1. Ta₁₅Nb (Cmmm), point defect Mo_Ta (site 2 of 7), 1 in 45: vdW-DF2 DOS near E_F (about ±0.4 eV) 1.339 states/eV per atom
2. MnIr₃Al₂ (P4/mmm), point defect V_Mn×, 24-atom cell: TM DOS near E_F (about ±0.4 eV) 0.427 states/eV per atom, spin polarization P close to the Fermi level 18.94 %, total magnetic moment per cell 3.266 μB, largest atomic spin magnetic moment 3.496 μB
3. AuBi₂As (R3m), point defect Pb_As, 1 in 7: HSE06 DOS near E_F (about ±0.4 eV) 0.388 states/eV per atom
4. Ti₂Mn₂IrCoGe₂ (P4̄m2), point defect Au_Co, 1 in 4: r2SCAN DOS near E_F (about ±0.4 eV) 0.255 states/eV per atom, spin polarization P close to the Fermi level 63.32 %, total magnetic moment per cell 2.008 μB, largest atomic spin magnetic moment 0.920 μB
5. ZrTiSe₃Te (Pm), point defect Te_Se× (site 4 of 6), 24-atom cell: TM DOS near E_F (about ±0.4 eV) 0.327 states/eV per atom
6. Zr₂RhPt₃Si₄ (P4̄m2), point defect V_Si× (site 1 of 3), 40-atom cell: r2SCAN DOS near E_F (about ±0.4 eV) 0.325 states/eV per atom
7. LaAl3Ge2 (P63/mmc), neutral Ge vacancy, 48-atom cell: r2SCAN DOS near E_F (about ±0.4 eV) 0.402 states/eV per atom
8. Ba₄Au₃Al (Pmm2): optPBE-vdW DOS near E_F (about ±0.4 eV) 0.795 states/eV per atom
9. ZrNbMo (Imma): PBEsol DOS near E_F (about ±0.4 eV) 1.046 states/eV per atom, G_Hill 54.19 GPa, Young's modulus (Voigt–Reuss–Hill average) 147.3 GPa, ν_H 0.359
10. MoCr₄Ir (F4̄3m), point defect Au_Ir, 1 in 4: LDA DOS near E_F (about ±0.4 eV) 0.931 states/eV per atom
11. La₃Zn₂Sn₂ (Immm), point defect V_Sn×, 35-atom cell: r2SCAN DOS near E_F (about ±0.4 eV) 0.846 states/eV per atom
12. A15 V₃Co, point defect Bi_V, 1 in 24: LDA (remark: doubtful: the average over energy may be far from the value at the Fermi level itself, and can even change the other way) DOS near E_F (about ±0.4 eV) 1.105 states/eV per atom
13. tetragonal PbVO₃: PBEsol DOS near E_F (about ±0.4 eV) 0.392 states/eV per atom, spin polarization P close to the Fermi level 93.19 %, largest atomic spin magnetic moment 0.961 μB
14. Sc₂RuNi (P4/mmm), point defect Cu_Ni, 1 in 8: LDA DOS near E_F (about ±0.4 eV) 0.480 states/eV per atom
15. Zr₅Sn₃Si (P6₃/mcm), point defect Ga_Si, 1 in 4: r²SCAN+D3(BJ) DOS near E_F (about ±0.4 eV) 0.562 states/eV per atom
16. MnPt₃Al₂ (P4/mmm), point defect Ga_Pt (next to 8 Al and 4 Pt), 1 in 12: PBEsol DOS near E_F (about ±0.4 eV) 0.348 states/eV per atom, total magnetic moment per cell 0.000 μB, largest atomic spin magnetic moment 3.707 μB
17. Ti₄Fe₃Pd (P4/mmm), point defect Al_Fe (site 1 of 3), 1 in 12: r2SCAN (remark: doubtful) DOS near E_F (about ±0.4 eV) 0.697 states/eV per atom, spin polarization P close to the Fermi level -1.61 %, total magnetic moment per cell 4.964 μB, largest atomic spin magnetic moment 2.131 μB
18. Ba₃ScNb₂O₉ (P3̄m1): r2SCAN DOS near E_F (about ±0.4 eV) 0.214 states/eV per atom
19. CoSn2 (I4/mcm), Nb substituting for Sn, 25% Nb: TM DOS near E_F (about ±0.4 eV) 0.688 states/eV per atom
20. Pd₃Nb₆S₁₆Br₂ (P1), far pair: r²SCAN+D3(BJ) DOS near E_F (about ±0.4 eV) 0.214 states/eV per atom
21. NbWSe₃Te (P3m1): HSE06 DOS near E_F (about ±0.4 eV) 0.404 states/eV per atom
22. HfZrCoSi2 (C2/m): r²SCAN+rVV10 DOS near E_F (about ±0.4 eV) 0.573 states/eV per atom
23. MgAg2Cu (I-4m2), neutral Ag-on-Mg antisite, 36-atom cell: HSE06 DOS near E_F (about ±0.4 eV) 0.241 states/eV per atom
24. AuCuGe₄P₄ (P2/c): PBEsol DOS near E_F (about ±0.4 eV) 0.303 states/eV per atom
25. B2 RhAl, point defect Re_Al, 1 in 16: PBEsol DOS near E_F (about ±0.4 eV) 0.490 states/eV per atom, spin polarization P close to the Fermi level 8.28 %, total magnetic moment per cell 2.654 μB, largest atomic spin magnetic moment 1.419 μB
26. Ti₄CoIr₃ (Cmmm): r2SCAN DOS near E_F (about ±0.4 eV) 0.827 states/eV per atom, spin polarization P close to the Fermi level 9.93 %, largest atomic spin magnetic moment 1.743 μB, ΔE_mix vs. P4/mmm TiIr and P4/mmm TiCo -25.76 meV atom⁻¹
27. Mg3Y4Ga (P4/mmm): r2SCAN DOS near E_F (about ±0.4 eV) 0.827 states/eV per atom
28. CuAgSn₈ (C222): HSE06 DOS near E_F (about ±0.4 eV) 0.391 states/eV per atom, highest phonon frequency at q = 0 for the cell used in the calculation 148.7 cm^-1, ΔE_mix vs. Ccce AgSn₄ and Ccce CuSn₄ 1.264 meV atom⁻¹
29. Ru7Co (P-6m2), Fe substituting for Ru (site 4 of 4), 14.3% Fe: PBEsol DOS near E_F (about ±0.4 eV) 1.041 states/eV per atom, spin polarization P close to the Fermi level -5.13 %, total magnetic moment per cell 2.83 μB, largest atomic spin magnetic moment 1.894 μB
30. Hf₄Zr₃N₇ (C2/m): HSE06 DOS near E_F (about ±0.4 eV) 0.278 states/eV per atom
31. FePd₃ (P6₃/mmc): HSE06 DOS near E_F (about ±0.4 eV) 0.374 states/eV per atom, spin polarization P close to the Fermi level -37.67 %, largest atomic spin magnetic moment 3.819 μB; vs measured: FePd3 (ordered, Pm-3m): ordered moment = 3.1 μB (for Fe)
32. Y₂Rh₂Zn (Immm), point defect Al_Zn, 25% Al: WC DOS near E_F (about ±0.4 eV) 0.534 states/eV per atom